DFT results

formula & case & method & remark & O 1s binding energy relative to the average for oxygen in the defect-free film [eV] \\
\hline
amorphous InGaZnO4 & O atom (neighbours Ga at 1.82 Å (which has 4 O), Ga at 1.84 Å (4 O), Zn at 2.05 Å (6 O); 2.88 Å from the defect) at an O vacancy (charge 0; the missing O was bonded to 2 Ga and 1 Zn; nearest metals Ga at 1.1 Å, Zn at 2.1 Å, Ga at 2.8 Å, Ga at 3.0 Å and Ga at 3.2 Å) & HSE06 ΔSCF on r2SCAN geometries & not checked against measurements; a learned potential made the glass & 0.12 \\